Simulation summary

* C13H7CdNO5 [P-1]: r²SCAN+rVV10 mean Bader charge (N) -1.37 e, mean Bader charge (H) 0.11 e, mean Bader charge (Cd) 1.41 e, mean Bader charge (C) 0.42 e, mean Bader charge (O) -1.25 e
* RaSe2F10 [C2/c]: r²SCAN+rVV10 mean Bader charge (Ra) 1.82 e, mean Bader charge (Se) 2.45 e, mean Bader charge (F) -0.67 e
* Th2Pd2In [P4/mbm]: r2SCAN mean Bader charge (Th) 1.66 e, mean Bader charge (Pd) -1.39 e, mean Bader charge (In) -0.53 e
* Ba3Cu2Zn4 [P-6m2]: r2SCAN mean Bader charge (Ba) 1.16 e, mean Bader charge (Cu) -0.66 e, mean Bader charge (Zn) -0.54 e
* Ca3Zn2Ga2 [Pbcm]: r2SCAN mean Bader charge (Ca) 1.32 e, mean Bader charge (Zn) -0.68 e, mean Bader charge (Ga) -1.30 e
* CsTlNpF6 [P312]: r²SCAN+U mean Bader charge (Cs) 0.95 e, mean Bader charge (Tl) 0.89 e, mean Bader charge (Np) 2.77 e, mean Bader charge (F) -0.77 e
* RbBe4(BO3)3 [Pnma]: r2SCAN mean Bader charge (Rb) 0.89 e, mean Bader charge (Be) 1.76 e, mean Bader charge (B) 2.42 e, mean Bader charge (O) -1.69 e
* Y2Ni3PtGa4 [P-4m2]: r2SCAN mean Bader charge (Y) 1.76 e, mean Bader charge (Ni) -0.69 e, mean Bader charge (Pt) -1.25 e, mean Bader charge (Ga) -0.05 e
* SbPO4 [Pnma]: r²SCAN+rVV10 mean Bader charge (Sb) 2.12 e, mean Bader charge (P) 3.88 e, mean Bader charge (O) -1.50 e
* InSbO3 [R-3]: r²SCAN+rVV10 mean Bader charge (In) 1.99 e, mean Bader charge (Sb) 1.90 e, mean Bader charge (O) -1.30 e
* La3Pd2Au4 [C2/m]: r2SCAN mean Bader charge (La) 1.64 e, mean Bader charge (Pd) -0.76 e, mean Bader charge (Au) -0.85 e
* Sr2Ni17 [R-3m]: r2SCAN mean Bader charge (Sr) 1.30 e, mean Bader charge (Ni) -0.15 e
* RbYPuCl6 [P-31c]: r²SCAN+U mean Bader charge (Rb) 0.90 e, mean Bader charge (Y) 2.16 e, mean Bader charge (Pu) 1.62 e, mean Bader charge (Cl) -0.78 e
* Ir2ZnB2 [I4/mmm]: r2SCAN mean Bader charge (Ir) -0.66 e, mean Bader charge (Zn) 0.46 e, mean Bader charge (B) 0.44 e
* Hf2Zr4C3P3 [C2/c]: r2SCAN mean Bader charge (Hf) 1.92 e, mean Bader charge (Zr) 1.85 e, mean Bader charge (C) -2.15 e, mean Bader charge (P) -1.59 e
* Cu2Ge [Pnma]: r2SCAN mean Bader charge (Cu) 0.04 e, mean Bader charge (Ge) -0.09 e
* Ni6Rh2Pt [C2/m]: r2SCAN mean Bader charge (Ni) 0.16 e, mean Bader charge (Rh) -0.20 e, mean Bader charge (Pt) -0.56 e
* Ru2ZrGa [P4/mmm]: r2SCAN mean Bader charge (Ru) -0.97 e, mean Bader charge (Zr) 1.58 e, mean Bader charge (Ga) 0.36 e
* HgZn3(CO3)4 [R32]: r2SCAN mean Bader charge (Hg) 1.23 e, mean Bader charge (Zn) 1.47 e, mean Bader charge (C) 2.38 e, mean Bader charge (O) -1.27 e
* Sc5Si4 [Pnma]: r2SCAN mean Bader charge (Sc) 1.47 e, mean Bader charge (Si) -1.84 e
* Ca3SF3 [R-3]: r2SCAN mean Bader charge (Ca) 1.54 e, mean Bader charge (S) -1.52 e, mean Bader charge (F) -0.88 e
* Na2Fe(AsO4)(CO3) [P21/m]: r²SCAN+U mean Bader charge (Na) 0.90 e, mean Bader charge (Fe) 1.97 e, mean Bader charge (C) 2.37 e, mean Bader charge (As) 2.85 e, mean Bader charge (O) -1.28 e
* CsZnSnBr5 [C2/c]: r²SCAN+rVV10 mean Bader charge (Cs) 0.86 e, mean Bader charge (Zn) 1.04 e, mean Bader charge (Sn) 1.22 e, mean Bader charge (Br) -0.62 e
* YMnFe [Imma]: r2SCAN mean Bader charge (Y) 1.41 e, mean Bader charge (Mn) -0.54 e, mean Bader charge (Fe) -0.87 e
* Cs2PtVS4 [Fddd]: r²SCAN+rVV10 mean Bader charge (Cs) 0.82 e, mean Bader charge (Pt) 0.01 e, mean Bader charge (V) 1.54 e, mean Bader charge (S) -0.80 e
* Y2RhIr3 [R-3m]: r2SCAN mean Bader charge (Y) 1.72 e, mean Bader charge (Rh) -0.61 e, mean Bader charge (Ir) -0.94 e
* ThSiSe [I4/mmm]: r2SCAN mean Bader charge (Th) 1.94 e, mean Bader charge (Si) -0.75 e, mean Bader charge (Se) -1.18 e
* Fr3AgF6 [C2/m]: r2SCAN mean Bader charge (Fr) 0.94 e, mean Bader charge (Ag) 1.55 e, mean Bader charge (F) -0.73 e
* ScTe2 [Immm]: r²SCAN+rVV10 mean Bader charge (Sc) 1.64 e, mean Bader charge (Te) -0.82 e
* Eu2(SO4)3 [R-3c]: r2SCAN mean Bader charge (Eu) 2.29 e, mean Bader charge (S) 4.15 e, mean Bader charge (O) -1.42 e
* Rb2PbBr4 [Pbam]: r²SCAN+rVV10 mean Bader charge (Rb) 0.84 e, mean Bader charge (Pb) 1.21 e, mean Bader charge (Br) -0.72 e
* LaVSb3 [Pbcm]: r²SCAN+rVV10 mean Bader charge (La) 1.50 e, mean Bader charge (V) 0.84 e, mean Bader charge (Sb) -0.78 e